Compound	Space group	System	Functional	Remark	Result	measured
amorphous InGaZnO$_4$ generated with a cooling rate of 3 K/ps	-	In atom (neighbours O at 2.12, 2.12, 2.13, 2.19, 2.49 and 2.52 Å; nearest metal Zn at 3.00 Å; 4.62 Å from the defect) at an O vacancy (charge +1; the missing O was bonded to 2 In and 1 Ga; nearest metals In at 2.0 Å, Ga at 2.0 Å, In at 2.1 Å, Ga at 3.3 Å and Zn at 3.5 Å)	LAK on r²SCAN geometries	a learned potential made the glass; it may ionize in a larger cell; this form is never the stable one in HSE06	s-projected atomic spin population (PAW sphere) 0.003 electrons; p spin population ρ$_p$ inside the atom's PAW sphere 0.001 electrons; on-site d spin population (PAW sphere) 0.001 electrons	-
Al-doped Si$_3$Ge (P-4m2, 0.694% of Si sites substituted, 2.5×10²⁰ cm⁻³)	-	ordered alloy, periodic array of neutral dopants, site beside 2 Si and 2 Ge, at the undoped r2SCAN lattice, site symmetry mm2, no spin-orbit coupling	TASK on r²SCAN geometries	not checked against measurements; another form is close in energy, and other methods may prefer it	energy of the conduction valley at 0.33 of the way from Γ to Z relative to the band edge (undoped host) 0.254 eV; change on doping in the energy of the conduction valley at 0.33 of the way from Γ to Z relative to the band edge -0.003 eV	-
near-interfacial V_O defect with one H atom added, a-HfO$_2$ on a-In$_3$GaZn$_2$O$_8$	-	2.9 Å into the a-In$_3$GaZn$_2$O$_8$ from interface 1	r2SCAN meta-GGA	one site in one model; includes a wider rearrangement of the stack; a lower structure may be missing; the passivant doesn't stay bonded at the defect; its depth differs with its charge; not checked against measurements	reaction energy for defect passivation using H$_2$ molecules as source or sink of atoms, Fermi level at the middle of the amorphous In$_3$GaZn$_2$O$_8$ band gap (exothermic negative) -1.19 eV	-
Si0.5Ge0.5(100)-(2×1), with one H on each dimer atom	-	AsH3 adsorbed, 1.22 nm² cell, gas at 10 Pa	transition-state theory on rev-vdW-DF2//r²SCAN+rVV10	not checked against measurements; one random arrangement of the alloy	log10 θ$_{eq}$ of the intact molecule at 250 °C, neglecting reactions -9.0	-
gas-phase dissociative electron attachment e⁻ + FeCp(CO) → Fe(CO)⁻ + Cp	-	-	PBE0-D3(BJ)//ωB97X-D3(BJ)	not checked against measurements	thermochemical reaction threshold ΔE(0 K) 3.09 eV	-
β-Ga$_2$O$_3$	C2/m	migration of the Ge$_{Ga}$–V$_{Ga}$ pair, path: the lowest for long-range travel along one line, charge -2	HSE06 hybrid DFT	not checked against measurements	lowest principal value of the elastic dipole difference, saddle point minus orientation-averaged ground state (positive = expansive) -8.1 eV; second-largest eigenvalue of the migration dipole tensor P$_{sad}$ − ⟨P$_{gs}$⟩, ground state averaged over its orientations, positive sign for dilation -4.9 eV; ΔP$_{max}$, largest principal elastic dipole of the transition state after subtracting the orientation-averaged ground-state dipole (positive for dilatation of the crystal) 10.7 eV	-
amorphous In-Ga-Zn oxide (In:Ga:Zn = 2:1:1)	-	O atom (bonded to 3 In; 3.97 Å from the defect) at an O vacancy holding two H (charge +2; as one H on metal and a hydroxyl; the missing O was bonded to 1 In, 1 Ga and 2 Zn; nearest metals In at 1.8 Å, Zn at 2.0 Å, Zn at 2.2 Å, Ga at 2.4 Å and Zn at 3.6 Å)	HSE06 on r²SCAN geometries	such values missed their lab check; a learned potential made the glass	¹⁷O quadrupolar coupling constant C_Q 5.45 MHz	-
ferroelectric orthorhombic HfO$_2$	-	oxygen divacancy (V$_{O}$–V$_{O}$), charge state -1, total spin 1/2, O sites with CN = 4 (avg. O–Hf 2.18 Å) and CN = 4 (avg. 2.18 Å), point group ≈ C1	PBEsol on HSE06 geometries	this charge is never the stable one; the electron may be partly the host's own	net unpaired spin on all hafnium atoms combined 0.71 electrons; net unpaired spin on all oxygen atoms combined 0.29 electrons	-
the gas-phase dissociative electron attachment e⁻ + C4F10 → CF3CFCF2CF3 + F⁻	-	parent molecule: decafluorobutane	B2GP-PLYP-D3(BJ)//ωB97X-D3(BJ)	not checked against measurements	thermochemical reaction threshold ΔE(0 K) 1.44 eV	-
gas-phase dissociative ionization e⁻ + SiH2Et → SiHEt⁺ + H + 2 e⁻	-	-	ωB97M-V//ωB97X-D3(BJ)	not checked against measurements	thermochemical reaction threshold ΔE(0 K) 10.81 eV	-
gaseous SiFBr2I	-	name: dibromofluoroiodosilane	B2GP-PLYP-D3(BJ)//ωB97X-D3(BJ)	-	ionisation energy (vertical) 10.11 eV; adiabatic ionisation energy 9.84 eV	-
gas-phase reaction Sn(NH2)2(NMe2)2 → Sn(NH2)(NMe2)2 + NH2	-	-	a collision-limit estimate on ωB97M-V//PBE0-D3(BJ)	not checked against measurements	upper-limit estimate of log10(k$_∞$ / s⁻¹) at T = 200 °C -14.4; upper-limit estimate of log10(k$_∞$ / s⁻¹) at T = 300 °C -8.6; upper-limit estimate of log10(k$_∞$ / s⁻¹) at T = 400 °C -4.6	-
InAg$_2$Mg	Fm$\bar{3}$m	(001)-oriented single crystal, current in the (001) plane at 90° to [110], completely diffuse boundary scattering at the surfaces	r²SCAN + a Boltzmann size-effect model	not checked against measurements; its bulk resistivity comes from a calculation that missed its lab check; the lattice has imaginary phonons at 295 K in one or more functionals	295 K resistivity of a square nanowire, 5 nm × 5 nm cross-section 32.7 micro-ohm cm; 295 K resistivity of a square nanowire, 10 nm × 10 nm cross-section 19.2 micro-ohm cm; 295 K resistivity of a square nanowire, 20 nm × 20 nm cross-section 12.4 micro-ohm cm	-
substitutional N on the O site in amorphous In-Ga-O (In:Ga = 3:1)	-	charge 0, with N bonded to Ga at 1.95 Å, In at 2.19 Å, In at 2.28 Å, In at 2.44 Å	r2SCAN meta-GGA	a learned potential made the glass	q$_{Bader}$ of that N -1.22 e	-
diamond cubic Si	-	W$_{i}$ diffusion, path: the lowest for long-range travel, charge 0	DFT (PBEsol)	a change of spin could lower the barrier; the same calculation in r2SCAN missed its lab check	lowest principal value of the elastic dipole difference, saddle point minus orientation-averaged ground state (positive = expansive) 6.1 eV; second-largest eigenvalue of the migration dipole tensor P$_{sad}$ − ⟨P$_{gs}$⟩, ground state averaged over its orientations, positive sign for dilation 10.3 eV; ΔP$_{max}$, largest principal elastic dipole of the transition state after subtracting the orientation-averaged ground-state dipole (positive for dilatation of the crystal) 11.6 eV	-
surface reaction Al(N(CH$_3$)$_2$)2(Me-amd)(ads) → Al(N(CH$_3$)$_2$)(Me-amd)(ads) + N(CH$_3$)$_2$(ads) on Al/Rh-terminated RhAl(110)	-	Me-amd: N,N'-dimethylacetamidinate	harmonic transition-state theory on r²SCAN+rVV10//rev-vdW-DF2	the same calculation in rev-vdW-DF2 missed its lab check on barriers; the barrier may be far too high, as the path may not begin at the reactant's lowest pose	log10 of the forward rate constant in s⁻¹ at 200 °C 5.8; log10 of the forward rate constant in s⁻¹ at 300 °C 7.2; log10 of the forward rate constant in s⁻¹ at 400 °C 8.2; 300 °C reverse rate constant per site at unit coverages, log10(k/s⁻¹) 2.1; log10 of the reactive sticking coefficient at 300 °C 0.0	-
gas-phase dissociation Rh(CO)(CNMe)⁻ → Rh(CO)⁻ + CNMe	-	CNMe: methyl isocyanide	ωB97M-V//ωB97X-D3(BJ)	not checked against measurements; unsure, as CCSD(T) disagrees	energy change on dissociation at 0 K 1.82 eV	-
Zr$_2$Si	I4/mcm	Cl interstitial	LAK + defect scattering theory	not checked against measurements	Δρ$_0$,avg/c in the dilute limit 46.8 μΩ cm per at.%	-
Zr	P63/mmc	Ag on Zr's site at the I2 stacking fault on (0001)	r2SCAN meta-GGA	not checked against measurements	segregation energy at the site closest to the fault plane (negative = bound) -0.064 eV; segregation energy at the lowest-energy site near the fault (negative = bound) -0.174 eV	-
amorphous multicomponent oxide with In, Ga and Zn cations in a mole ratio of 4:2:3	-	In atom (with a share of the trapped electrons; neighbours O at 2.06, 2.11, 2.22 and 2.36 Å; nearest metal In at 2.72 Å; 3.79 Å from the defect) at interstitial H (charge -1; as a hydroxyl; nearest metals Zn at 2.4 Å, Ga at 2.5 Å, Zn at 3.0 Å, In at 3.2 Å and Ga at 3.3 Å)	r2SCAN meta-GGA	such values missed their lab check, which had only other elements; a learned potential made the glass; it may ionize in a larger cell; metals trap two of the electrons, and in HSE06 such forms are almost never as stable as charge +1; includes a lasting rearrangement of the glass	C_Q(¹¹⁵In) -218 MHz; electric field gradient asymmetry parameter 0.72	-
hydrogenated amorphous silicon carbonitride (SiCN:H) with 21% H (modelled as Si46N32C26H28)	-	reaction Si-C + H2O → Si-OH + H-C of one molecule with one Si-C bond, at one 1.91 Å bond picked for a low product, with the attacked Si bonded to 2 N and 2 C, and the leaving C to 1 H and 3 Si at angles of 84°, 114° and 122° to the bond	rev-vdW-DF2 on r²SCAN+rVV10 geometries	the same calculation in r2SCAN+rVV10 missed its lab check on reaction energies; the glass is a bond-switching model; this glass's gap and easiest reactions may be those of defects	energy change on reaction, starting from the free gas and the gas-free glass (negative when favoured) -1.62 eV	-
4H-SiC	P6$_3$mc	Br-for-C substitution, 4H, hexagonal carbon site, +3 charge state, defect density 1e20 cm⁻³, electron-phonon scattering neglected, relaxation time approximation at 300 K	HSE06 (partly with r²SCAN force constants) + T-matrix and Boltzmann transport	the same calculation in r2SCAN missed its lab check on dopants that give free carriers; the defect's scattering is probably a little low; from a small supercell, whose images affect the defect strongly	cut-off frequency below which phonon modes account for 50% of the lattice heat conduction 2.4 THz; MFP below which phonons contribute 50% of the lattice thermal conductivity 1700 nm	-
amorphous Al$_2$O$_3$ with 7.2 OH/nm²	-	reaction OH* + FC6H4NH2 → C6H5FN* + H2O, cell footprint 1.11 nm², gas pressure set to 10 Pa	transition-state theory on ωB97M-V//r²SCAN+rVV10	not checked against measurements; one patch of a glass that a learned potential made; the slab has a lower form	Arrhenius activation energy of the gaseous product's desorption step, 250 °C 0.37 eV; log10[k$_{des}$(product) (s⁻¹)] at 250 °C 12.0	-
Ge(100)-(2×1), with one SH and one H on each dimer, and every SH on the same side of the row	-	recoil ejection of Ge(SH) from the surface, one run with Ge(SH) recoiling as a unit at an initial 6.926 eV along the outward normal, bound to the surface by 3 Ge–Ge bonds, its Ge starting 2.38 Å below the uppermost atom, 1.28 nm² supercell at 0 K	r²SCAN molecular dynamics	-	E$_{kin}$,⊥(Ge(SH)) at t = 173.52 fs 0.73 eV; E$_{kin}$,⊥(Ge(SH)) at t = 219.72 fs 0.54 eV	-
La2InGe2	P4/mbm	r2SCAN structure	DFT (PBEsol)	-	mean Fermi velocity v$_F$ 4.38 ×10⁵ m/s	-
clean (110) surface of molybdenum	-	reaction Mo(CO)6 → Mo(CO)5* + CO* at a full inhibitor layer of trimethylamine (bound by NMe3 → C3H8N* + ½ H2; 3.3 per nm²), supercell area of 1.54 nm²	r²SCAN+rVV10	not checked against measurements; the top may be a constrained point on the way into the layer	transition-state level, with the zero of energy at the separated reactants -0.56 eV; inhibitor-induced shift in transition-state energy (inhibited minus uninhibited surface, each at its best site) 4.75 eV	-
asymmetric 48.2° grain boundary (5 -7 1)/(-1 -1 1) (Σ15) in CsCl-type RuAl	-	-	r2SCAN meta-GGA	-	excess volume per unit area 0.31 angstrom; nearest-neighbour Al–Al spacing (minimum) 2.57 angstrom; nearest-neighbour Al–Ru spacing (minimum) 2.33 angstrom; nearest-neighbour Ru–Ru spacing (minimum) 2.36 angstrom	-
elementary step H$_2$O(ads) + I(ads) → HI(ads) + OH(ads) on the Si-terminated (111) surface of NiSi$_2$	-	-	harmonic transition-state theory on r²SCAN+rVV10//rev-vdW-DF2	the same calculation in rev-vdW-DF2 missed its lab check on barriers; a lower minimum lies just before the saddle; no saddle was found on the path	log10(k$_f$/s⁻¹) at 200 °C, per site at unit coverages 11.4; log10(k$_f$/s⁻¹) at 300 °C, per site at unit coverages 11.7; log10(k$_f$/s⁻¹) at 400 °C, per site at unit coverages 11.9	-
a free-standing (001) film of 6 cation layers cut from polar orthorhombic (Pca21) ZrO2	-	polar axis c, 1×2 cell, with 1 × (O²⁻ added on the positive face and O²⁻ taken off on the negative face) per 53 Å² cell	r²SCAN+rVV10	not checked against measurements	average metal–oxygen bond distance for O bonded to 2 cations at the positively poled surface 1.99 angstrom; mean Bader charge of 2-coordinate oxygen at the positively polarised face -1.27 e; average metal–oxygen bond distance for O bonded to 4 cations at the positively poled surface 2.25 angstrom; mean Bader charge of 4-coordinate oxygen at the positively polarised face -1.38 e	-
periodic bulk crystal of ZrF$_4$	C2/c	etch reaction ZrF4(s) + 2 Hhfac(g) → ZrF2(hfac)2(g) + 2 HF(g)	RPBE//r²SCAN+rVV10	only r2SCAN+rVV10 has a lab check's verdict	energy of the overall reaction per atom removed 0.80 eV	-
Rh$_5$Y	P6/mmm	-	RPBE	the lattice has imaginary phonons at 295 K in one or more functionals	unit-cell parameter a 5.258 angstrom; lattice constant c 4.3511 angstrom	a = 5.141, c = 4.294 Å
amorphous InZnO_x (In/Zn = 1/3)	-	O atom (bonded to 3 Zn; 3.33 Å from the defect) at an O vacancy (charge +2; the missing O was bonded to 4 Zn; nearest metals Zn at 2.4 Å, Zn at 2.5 Å, Zn at 2.5 Å, Zn at 2.6 Å and Zn at 2.8 Å)	r2SCAN meta-GGA	such values missed their lab check; a learned potential made the glass	¹⁷O quadrupolar coupling constant C_Q 4.60 MHz; electric field gradient asymmetry parameter 0.75	-